Simulation summary

dissociative electron ionisation of an isolated FSO₃H molecule into OSFO₂⁺, atomic hydrogen and 2 outgoing electrons, parent molecule: fluorosulfonic acid
functional: CCSD(T)//ωB97X-D3(BJ)
remark: not checked against measurements
thermochemical reaction threshold ΔE(0 K): 17.29 eV

bare Co(0001), ordered monolayer of the amine C6H7N (R-NH2 → RNH2*, R = phenyl)
functional: r2SCAN+rVV10 on rev-vdW-DF2 geometries
remark: this kind of calculation missed its lab check
most stable coverage by energy per molecule (among 3.17, 3.81 and 4.76): 3.17 molecules/nm²

adsorbate-free Si(001)-(2x1), band of the rock of SiH2 bonded to C and Si (mixed with the motion of the slab's own bonds; one mode per cell) at the reacting site after the step SiH3CH3(g) → SiH2CH3* + H* (at the two atoms of one dimer (bare Si and bare Si)), 2.4 nm² per periodic cell
functional: r2SCAN+rVV10
remark: not checked against measurements; this method's intensities are noisy on Si and Ge, and weak ones by twofold or more; the product may have lower forms
surface-normal component of the infrared intensity per cell: 0.2 km/mol

amorphous In-Ga-Zn oxide (In:Ga:Zn = 1:3:6), O atom (bonded to 1 In, 1 Ga and 2 Zn; 3.58 Å from the defect) at interstitial H (charge -1; as a hydroxyl; nearest metals Zn at 2.3 Å, Zn at 2.4 Å, Ga at 2.4 Å, Zn at 2.7 Å and Zn at 2.9 Å)
functional: LAK on r2SCAN geometries
remark: such values missed their lab check; a learned potential made the glass; metals trap two of the electrons, and in HSE06 such forms are almost never as stable as charge +1
¹⁷O C_Q: -1.02 MHz